DFT results

Within GGA-PBEsol, Zr3SiO8 (space group Pmmm, orthorhombic) (on the lattice of Zr3TiO8) is found to have a harmonic average of the effective mass of holes over crystal directions of 0.983 m₀.

SnWO5 (space group Pm, monoclinic) (+0.8% biaxial strain in the (001) plane) was studied in SevenNet-l3i5 (machine-learned potential), where its E_strain equals 1.828 meV per atom and its mean biaxial stress (tension positive) equals 2.543 GPa.

Within GGA-PBE, WPt (space group P4/mmm, tetragonal) is found to have a unit cell dimension a of 2.738 Å, a unit-cell edge length c of 4.154 Å, a mass density of 20.21 g/cc, a ⟨d_NN⟩ of 2.738 Å, a minimum first-shell coordination distance d_min of Pt of 2.738 Å and a maximum first-shell bond length around platinum of 2.839 Å.

BaPCl (space group Cc) (-1% biaxial strain in the (001) plane) was studied in r²SCAN, where its unit cell dimension a equals 9.355 Å, its unit-cell edge length b equals 4.790 Å, its unit-cell edge length c equals 9.330 Å, its mass density equals 3.656 g/cc, its ⟨d_NN⟩ equals 2.560 Å and its minimum first-shell coordination distance d_min of Cl equals 2.248 Å.